First-principles data

AlCoTeSe (No. 156)
functional: PET-OMat-S (machine-learned potential)
formation enthalpy: -0.14 eV per atom

MnFe2Co3 (Cmmm)
functional: r2SCAN meta-GGA
largest atomic spin magnetic moment: 3.338 μ_B

ScAlAs2 (P4/mmm)
functional: DFT (PBEsol)
K$_0$: 87 GPa

Fe$_3$Ir$_3$AsP$_2$ (No. 6)
functional: DFT (PBE)
atomic volume: 13.3 Å³/atom

TaW$_2$Mo (No. 10)
functional: SevenNet-0 (machine-learned potential)
formation enthalpy: -0.20 eV per atom

Li2NbAsO6 (R3), +3% uniaxial strain along [0001]
functional: DFT (PBEsol)
remark: doubtful
directionally averaged hole effective mass (harmonic mean): 2.594 m₀

HfP2S6 (Fdd2)
functional: DFT (PBE)
computed VBM–CBM gap: 2.31 eV

Dy$_{12}$Co$_2$In$_3$ (No. 139)
functional: DFT (PBE)
atomic volume: 27.2 Å³/atom

AgCoAl (I4mm), +4.5% biaxial strain in the (001) plane
functional: MACE-MPA-0 (machine-learned potential)
remark: without LO-TO splitting
highest phonon wavenumber at q = 0 (without LO–TO splitting): 257 cm^-1

In$_8$P$_3$As$_5$ (No. 3)
functional: r2SCAN meta-GGA
mean distance d$_{avg}$ of the 4 nearest atoms from the In site: 2.612 Å

Mg2GeSiO6 (R3)
functional: rigid-ion Morse (force field)
K$_0$: 194 GPa

Co$_5$PdGe$_2$Si (No. 38), at 3 GPa
functional: DFT (PBEsol)
magnetic moment per atom: 0.43 μ_B/atom

CoFe$_2$Ni (No. 25), on the lattice of CoPd2Ni
functional: DFT (PBE)
remark: doubtful
mean Fermi velocity ⟨v$_F$⟩: 2.041 10⁵ m/s

CaF2-type NiSi$_2$
functional: PBE+SOC
density of electronic states g(E) within roughly 0.2 eV on either side of the Fermi level: 0.294 states/eV per atom
mean Fermi velocity ⟨v$_F$⟩: 6.646 10⁵ m/s

Ti$_3$N$_2$O$_3$ (No. 8), -1% biaxial strain in the (010) plane
functional: r2SCAN meta-GGA
lattice parameter a: 9.608 Å
unit-cell parameter b: 3.861 Å
c lattice constant: 9.746 Å
density: 4.035 g/cm3
mean nearest-neighbour distance: 1.930 Å
shortest bond length from N to its first coordination sphere: 1.961 Å

Co$_4$Ni$_3$Cu (No. 47)
functional: DFT (PBE)
computed VBM–CBM gap: 0.00 eV